Simulation summary

rhombohedral indium gallium zinc oxide in R3m, #160, Fe substituting for Zn, ordered host, defect charge +2, spin moment 4 μB per defect, carrier scattering of phonons omitted, defect density 1E20/cm³, direction-averaged by r2SCAN + T-matrix and Boltzmann transport (remark: this method missed its lab check on dopants that give free carriers; the defect's scattering is probably a little low; leaves out scattering by the defect's spin or reorientation; the real, disordered material conducts heat much less well; probably a little high, from the phonon mesh) => reduction of the lattice thermal conductivity at 300 K 16 %, added thermal resistivity at 300 K 7.5 m K/kW
monoclinic HfO₂(001) sandwiched between TiN(111) electrodes, Ti atom (bonded to 6 N at 2.09 to 2.19 Å; 2.3 Å into the electrode from the electrode's outer plane) in a stack by r2SCAN (remark: one small model of the interface) => Bader charge of Ti (ground state) 1.83 e
monoclinic ordered In₀.₁₂₅Al₀.₈₇₅N in Cm, #8, Ti substituting for Al, atomically ordered alloy, substitution at the 4b Wyckoff site, 4 neighbouring N atoms, average site–N distance 1.90 Å by r2SCAN => distance from the Ti atom to its nearest neighbour, N (charge +1) 1.92 Å, displacement of the Ti atom from the lattice site (charge +1) 0.04 Å, distance from the Ti atom to its nearest neighbour, N (charge 0) 1.99 Å, displacement of the Ti atom from the lattice site (charge 0) 0.09 Å
gas-phase ion-pair formation e⁻ + GaMePh → GaPh⁺ + CH3⁻ + e⁻ by B2GP-PLYP-D3(BJ)//ωB97X-D3(BJ) (remark: not checked against measurements) => thermochemical threshold energy at 0 K 9.02 eV